LAK on r²SCAN geometries gives an O atom (bonded to 3 Ga at 1.87 to 1.92 Å) in a-GaZnO (Ga:Zn = 5:1) (non-defective cell, melt-quench realization 8) (remark: such values missed their lab check; a learned potential made the glass) a NQCC C_Q for ¹⁷O of 5.57 MHz.
r2SCAN gives an O atom (bonded to 3 In; 1.94 Å from the defect) at interstitial H (charge +1; as a hydroxyl; nearest metals Ga at 2.5 Å, In at 2.6 Å, In at 2.9 Å, In at 3.0 Å and In at 3.1 Å) in a-InGaO (In:Ga = 3:1) (remark: such values missed their lab check; a learned potential made the glass) a NQCC C_Q for ¹⁷O of 3.56 MHz and an asymmetry parameter of the nuclear quadrupole interaction of 0.25.
LAK on r²SCAN geometries predicts that an O atom (bonded to 2 In and 1 Zn; 3.27 Å from the defect) at an O vacancy (charge +2; the missing O was bonded to 3 In; nearest metals In at 2.3 Å, In at 2.5 Å, In at 2.8 Å, In at 3.0 Å and In at 3.1 Å) in amorphous indium gallium zinc oxide with an atomic ratio of In:Ga:Zn = 4:1:1 (remark: such values missed their lab check; a learned potential made the glass) has a NQCC C_Q for ¹⁷O of 3.96 MHz.
r2SCAN predicts that an O atom (bonded to 1 In and 3 Zn; to 2 In and 2 Zn without the defect; 2.64 Å from the defect) at an O vacancy (charge 0; the missing O was bonded to 4 Zn; nearest metals Zn at 1.2 Å, Zn at 1.5 Å, Zn at 2.6 Å, Zn at 3.0 Å and Zn at 3.0 Å) in a-InZnO (In:Zn = 1:3) (remark: such values missed their lab check; a learned potential made the glass; it may ionize in a larger cell; includes a lasting rearrangement of the glass) has a NQCC C_Q for ¹⁷O of -2.12 MHz and an asymmetry parameter of the nuclear quadrupole interaction of 0.17.